Calculated properties

| compound | system | method | Ga-As internuclear distance across the new bond in the optimized product structure [angstrom] | C-In internuclear distance across the new bond in the optimized product structure [angstrom] |
|---|---|---|---|---|
| clean InAs(001)-β2(2×4) | reaction Ga(C2H5)3(g) → Ga(C2H5)2* + C2H5* (dissociative adsorption; Ga(C2H5)2 goes to the As atom and C2H5 to the In atom) at a threefold atom at the trench's edge and the dimer atom that it bears (bare In and bare As), surface supercell of 2.96 nm² | r2SCAN+rVV10 | 2.40 | 2.19 |